Computed values

1. the aqueous cleavage of the Si-O bond of Si(OSiH3)(OH)2-OSiH3 (a cluster model of SiO2) by OH⁻ with N(CH3)4⁺, 3 further explicit waters, etchant at 1 mol/L, its parts already together, associative path: LC-ωPBE-D3(BJ)/SMD//B3LYP-D4 (remark: this method missed its lab check) ΔG of the reactant complex vs. separated reactants (25 °C) -24.9 kJ/mol, Gibbs free energy of the first transition state (Si-O bond formation and H transfer) relative to the separated reactants at 25 °C 37.5 kJ/mol, Gibbs free energy change for forming the intermediate adduct from the separated reactants at 25 °C 2.2 kJ/mol, ΔG of TS2 vs. separated reactants (Si–O cleavage, 25 °C) 27.6 kJ/mol, ΔG(separated reactants → product complex) at 25 °C -18.7 kJ/mol
2. gaseous CuCl(NH2), name: amidochlorocopper: ωB97M-V//ωB97X-D3(BJ) (remark: spin-contaminated; lacks the spin-orbit correction) energy change of the cation on relaxation from the neutral geometry (with rearrangement) -0.92 eV